Computed values

formula & space group & case & method & remark & result & experiment \\
\hline
HfAu & Cmcm & (010)-oriented surface & r2SCAN & - & E$_{vac}$ − E$_F$ 4.67 eV & - \\
Zr$_{25}$Pd$_3$Ge$_{12}$ & I4/mcm & - & r2SCAN & the magnetic order is undecided & site magnetic moment (max.) 0.34 μ_B; spontaneous magnetization 0.09 T; abs((N_↑ − N_↓)/(N_↑ + N_↓)) at E$_F$ 1 %; energy gain of the FM state over the most stable alternative spin configuration 0.0 meV per magnetic atom & - \\
Ca$_8$Sn$_2$Te$_9$ & R-3m & - & r2SCANh & - & calculated smallest direct band-gap energy E$_g$,dir 0.65 eV; calculated energy gap including spin-orbit interaction 0.42 eV; calculated density 4.44 g/cm3; energy relative to competing phases 31 meV/atom & - \\
SrY$_2$Al$_2$Ge$_2$Te$_3$ & R3m & - & r2SCAN+rVV10 & - & average volume per atom 28.4 Å^3/atom & - \\
La$_{10}$Os$_7$Ir$_3$Si$_{10}$ & Pmm2 & - & r2SCAN & - & average volume per atom 21.6 Å^3/atom & - \\
GdCuHg$_{10}$Se$_4$S$_8$ & P1 & - & r2SCAN+rVV10 & - & heat of formation -0.39 eV per atom & - \\
FePt5I12 & I-4m2 & - & r2SCAN+rVV10 & - & heat of formation -0.04 eV per atom & - \\
MgAl$_2$Te$_2$S$_2$ & P-3m1 & - & HSE06 & - & calculated smallest direct band-gap energy E$_g$,dir 3.61 eV & - \\
Nb$_2$NSe$_2$ & P6$_3$mc & - & r2SCAN+rVV10 & - & calculated density 7.02 g/cm3; energy relative to competing phases 98 meV/atom; crystal binding energy relative to isolated atoms 5.82 eV per atom; electronic DOS g(E$_F$) 0.62 per eV per atom & - \\
MgBe$_2$SeS$_2$ & Imm2 & - & r2SCAN+rVV10 & - & average volume per atom 17.6 Å^3/atom & - \\
LiNdS$_2$ & R-3m & (0001)-oriented surface, another cut & r2SCAN+rVV10 & may be polar & surface energy γ 1.25 J/m² & - \\
SrO$_2$ & I4/mcm & - & r2SCAN & - & calculated density 4.86 g/cm3; energy relative to competing phases 146 meV/atom; crystal binding energy relative to isolated atoms 4.43 eV per atom & SrO2 (I4/mmm): density = 4.78 g/cm³ \\
ErRh3Ge2 (erbium rhodium germanide) & Imma & (121)-oriented surface & r2SCAN & - & E$_{vac}$ − E$_F$ 4.44 eV & - \\
Sr2BiVO6 & Cmc21 & interstitial H & the study of a defect (r2SCAN, against HSE06's band edges) & - & formation energy of the defect with the Fermi level at mid-gap, under growth conditions that favour it 1.34 eV & - \\
MoSiO$_5$ & P2$_1$2$_1$2$_1$ & - & r2SCAN+U+rVV10 & - & heat of formation -2.29 eV per atom & - \\
Na$_2$Be$_5$O$_6$ & P-4m2 & - & r2SCAN & - & ion-clamped dielectric constant (r²SCAN) 2.74 & - \\